Simulation summary

According to r2SCAN on HSE06 geometries, the (Ga<sub>Zr</sub> + N<sub>O</sub>) complex in monoclinic zirconium oxide (charge -1, spin 1/2, on the O site with 3 Zr at a mean 2.09 Å, about C1 symmetry, nucleus: O with 3 Zr at 2.05 to 2.17 Å, 2.8 Å from the atom with the most spin) (remark: this charge is never the stable one; in a test radical the isotropic part was over 25% off the all-electron value) has an a<sub>iso</sub>(¹⁷O) of -13.8 MHz and a uniaxial hyperfine constant b of the oxygen-17 nucleus (A∥ = a + 2b) of -6.23 MHz. According to HSE06 hybrid DFT, the point defect Mn<sub>Ti</sub> in rutile (titania) (charge +1, spin 2, about C1 symmetry, nucleus: O with 1 Mn at 1.86 Å and 2 Ti at 1.95 to 1.96 Å, 1.86 Å from the atom with the most spin) (remark: a lower, rearranged state exists) has an a<sub>iso</sub>(¹⁷O) of 3.29 MHz, a uniaxial hyperfine constant b of the oxygen-17 nucleus (A∥ = a + 2b) of 2.27 MHz, an e²qQ/h for ¹⁷O of -4.51 MHz, a η<sub>EFG</sub> of 0.50, a net unpaired spin inside the atomic Voronoi polyhedron of 0.000 electrons and a PAW-sphere s spin population of the atom of -0.002 electrons. According to HSE06 hybrid DFT, the (Zr<sub>Y</sub> + Zr<sub>Y</sub>) complex in C-type yttrium(III) oxide (charge -1, spin 1/2, on the Y site with 6 O at a mean 2.28 Å and the Y site with 6 O at a mean 2.28 Å, about C1 symmetry, nucleus: O with 1 Zr at 2.17 Å and 3 Y at 2.26 to 2.31 Å, 2.17 Å from the atom with the most spin) has an a<sub>iso</sub>(¹⁷O) of -6.51 MHz, a uniaxial hyperfine constant b of the oxygen-17 nucleus (A∥ = a + 2b) of -3.57 MHz, an e²qQ/h for ¹⁷O of -1.05 MHz, a η<sub>EFG</sub> of 0.30, a net unpaired spin inside the atomic Voronoi polyhedron of 0.057 electrons and a PAW-sphere s spin population of the atom of 0.001 electrons. According to PBEsol on HSE06 geometries, C on O's site next to Ti on Hf's site in HfO2 in Pca21 (charge -1, spin 1/2, on the O site with 3 Hf at a mean 2.10 Å, about C1 symmetry, nucleus: O with 4 Hf at 2.13 to 2.25 Å, 2.86 Å from the atom with the most spin) (remark: this charge is never the stable one; the electron may be partly the host's own) has an a<sub>iso</sub>(¹⁷O) of -7.52 MHz, a uniaxial hyperfine constant b of the oxygen-17 nucleus (A∥ = a + 2b) of -3.25 MHz, an e²qQ/h for ¹⁷O of -1.15 MHz and a net unpaired spin inside the atomic Voronoi polyhedron of 0.024 electrons. At the PBEsol on HSE06 geometries level, the (F<sub>O</sub> + Ti<sub>Mg</sub>) complex in magnesia (charge 0, spin 3/2, about Cs symmetry, nucleus: O with 6 Mg at 2.10 to 2.13 Å, 3.58 Å from the atom with the most spin, mean of 2 alike) shows an a<sub>iso</sub>(¹⁷O) of -8.88 MHz, a uniaxial hyperfine constant b of the oxygen-17 nucleus (A∥ = a + 2b) of -0.43 MHz, an e²qQ/h for ¹⁷O of 0.40 MHz and a net unpaired spin inside the atomic Voronoi polyhedron of 0.013 electrons. At the r2SCAN on HSE06 geometries level, the (Al<sub>Ge</sub> + F<sub>O</sub>) complex in alpha-quartz germanium oxide (charge +1, spin 1/2, about C1 symmetry, nucleus: O with 1 Al at 1.68 Å and 1 Ge at 1.73 Å, 2.77 Å from the atom with the most spin) (remark: HSE06, which gave the structure, may spread the hole too far; in a test radical the isotropic part was over 25% off the all-electron value) shows an a<sub>iso</sub>(¹⁷O) of -9.96 MHz and a uniaxial hyperfine constant b of the oxygen-17 nucleus (A∥ = a + 2b) of -17.0 MHz. According to r2SCAN on HSE06 geometries, the point defect Ni<sub>Hf</sub> in hafnium orthosilicate in #141 (charge 0, spin 1, about C1 symmetry, nucleus: O with 1 Si at 1.61 Å, 1 Ni at 2.04 Å and 1 Hf at 2.21 Å, 2.04 Å from the atom with the most spin) (remark: in a test radical the isotropic part was over 25% off the all-electron value) has an a<sub>iso</sub>(¹⁷O) of -28.0 MHz and a uniaxial hyperfine constant b of the oxygen-17 nucleus (A∥ = a + 2b) of -3.75 MHz. At the HSE06 hybrid DFT level, the (B<sub>Si</sub> + K<sub>i</sub>) complex in α-quartz silicon dioxide in #154 (charge +1, spin 1/2, about C1 symmetry, nucleus: O with 1 Si at 1.65 Å and 1 K at 2.44 Å, with the most spin) shows an a<sub>iso</sub>(¹⁷O) of -39.9 MHz, a uniaxial hyperfine constant b of the oxygen-17 nucleus (A∥ = a + 2b) of -133 MHz, an e²qQ/h for ¹⁷O of -15.6 MHz, a η<sub>EFG</sub> of 0.44, a net unpaired spin inside the atomic Voronoi polyhedron of 0.907 electrons and a PAW-sphere s spin population of the atom of 0.012 electrons. According to DD-PBE0 on HSE06 geometries, the point defect Tc<sub>Ti</sub> in tetragonal strontium titanium oxide (charge 0, spin 3/2, about C1 symmetry, nucleus: O with 1 Ti at 1.90 Å, 1 Tc at 2.00 Å and 2 Sr at 2.67 to 2.72 Å, 2.0 Å from the atom with the most spin) (remark: some of the distortion may be the host's own) has an a<sub>iso</sub>(¹⁷O) of 0.88 MHz, a uniaxial hyperfine constant b of the oxygen-17 nucleus (A∥ = a + 2b) of 1.80 MHz, an e²qQ/h for ¹⁷O of -2.49 MHz and a net unpaired spin inside the atomic Voronoi polyhedron of 0.080 electrons. At the r2SCAN on HSE06 geometries level, the point defect N<sub>O</sub> in zirconium orthosilicate in #141 (charge +3, spin 1, about C1 symmetry, nucleus: O with 1 Si at 1.63 Å and 2 Zr at 2.12 to 2.27 Å, 2.91 Å from the atom with the most spin) (remark: this charge is never the stable one; a lower, rearranged state exists; in a test radical the isotropic part was over 25% off the all-electron value) shows an a<sub>iso</sub>(¹⁷O) of -1.95 MHz and a uniaxial hyperfine constant b of the oxygen-17 nucleus (A∥ = a + 2b) of -1.16 MHz. At the HSE06 hybrid DFT level, the (Ge<sub>Al</sub> + N<sub>O</sub>) complex in sapphire (aluminium oxide) (charge +1, spin 1/2, about C1 symmetry, nucleus: O with 4 Al at 1.85 to 1.99 Å, 2.73 Å from the atom with the most spin) shows an a<sub>iso</sub>(¹⁷O) of -1.68 MHz, a uniaxial hyperfine constant b of the oxygen-17 nucleus (A∥ = a + 2b) of -2.38 MHz, an e²qQ/h for ¹⁷O of 2.42 MHz, a η<sub>EFG</sub> of 0.45, a net unpaired spin inside the atomic Voronoi polyhedron of 0.011 electrons and a p-projected spin magnetization within the atom's PAW sphere of 0.010 electrons. According to DD-PBE0 on HSE06 geometries, Mn on Sn's site in rutile SnO2 in P42/mnm (charge 0, spin 3/2, about D2h symmetry, nucleus: O with 3 Sn at 2.05 to 2.07 Å, 3.8 Å from the atom with the most spin, mean of 4 alike) has an a<sub>iso</sub>(¹⁷O) of -1.25 MHz, a uniaxial hyperfine constant b of the oxygen-17 nucleus (A∥ = a + 2b) of -0.29 MHz, an e²qQ/h for ¹⁷O of 6.56 MHz and a net unpaired spin inside the atomic Voronoi polyhedron of 0.004 electrons. At the PBEsol on HSE06 geometries level, the point defect Cr<sub>Hf</sub> in hafnium zirconate in #7 (polar orthorhombic phase, Hf and Zr in alternate (001) planes, charge +1, spin 1/2, about C1 symmetry, nucleus: O with 1 Cr at 1.86 Å and 2 Zr at 2.10 to 2.21 Å, 1.86 Å from the atom with the most spin) (remark: may be spin-contaminated) shows an a<sub>iso</sub>(¹⁷O) of 0.92 MHz, a uniaxial hyperfine constant b of the oxygen-17 nucleus (A∥ = a + 2b) of -9.94 MHz, an e²qQ/h for ¹⁷O of -4.13 MHz and a net unpaired spin inside the atomic Voronoi polyhedron of 0.048 electrons. At the PBEsol on HSE06 geometries level, the (C<sub>O</sub> + Fe<sub>Ga</sub>) complex in β-gallia in #12 (charge +3, spin 2, on the Ga site with 6 O at a mean 2.00 Å and the O site with 3 Ga at a mean 1.87 Å, about Cs symmetry, nucleus: O with 1 C at 1.29 Å and 1 Ga at 1.96 Å, 2.71 Å from the atom with the most spin, mean of 2 alike) shows an a<sub>iso</sub>(¹⁷O) of -3.62 MHz, a uniaxial hyperfine constant b of the oxygen-17 nucleus (A∥ = a + 2b) of -1.46 MHz and a net unpaired spin inside the atomic Voronoi polyhedron of 0.030 electrons. At the HSE06 hybrid DFT level, the (B<sub>C</sub> + O<sub>C</sub>) complex in cubic diamond (carbon) (charge -2, spin 1/2, about C1 symmetry, nucleus: O with 1 C at 1.34 Å and 1 B at 1.44 Å, part of the defect, 1.99 Å from the atom with the most spin) shows an a<sub>iso</sub>(¹⁷O) of -99.5 MHz, a uniaxial hyperfine constant b of the oxygen-17 nucleus (A∥ = a + 2b) of -19.7 MHz, an e²qQ/h for ¹⁷O of -10.6 MHz, a η<sub>EFG</sub> of 0.55, a net unpaired spin inside the atomic Voronoi polyhedron of 0.122 electrons and a PAW-sphere s spin population of the atom of 0.011 electrons. At the PBEsol on HSE06 geometries level, the (F<sub>O</sub> + Ge<sub>La</sub>) complex in A-type lanthanum(III) oxide (charge +1, spin 1/2, on the O site with 6 La at a mean 2.73 Å, about Cs symmetry, nucleus: O with 1 Ge at 1.93 Å and 3 La at 2.50 to 2.58 Å, 1.93 Å from the atom with the most spin) (remark: this charge is never the stable one) shows an a<sub>iso</sub>(¹⁷O) of -91.8 MHz, a uniaxial hyperfine constant b of the oxygen-17 nucleus (A∥ = a + 2b) of -18.2 MHz, an e²qQ/h for ¹⁷O of -4.44 MHz and a net unpaired spin inside the atomic Voronoi polyhedron of 0.135 electrons.